We ran PBEsol on orthorhombic ScV2Ni2N5 (#65) and found that its Ni–neighbour distance averaged over the 3 closest atoms is 1.783 Å.
When orthorhombic ScVNi3N5 (#38) is calculated with PBEsol, the Ni–neighbour distance averaged over the 3 closest atoms is 1.772 Å.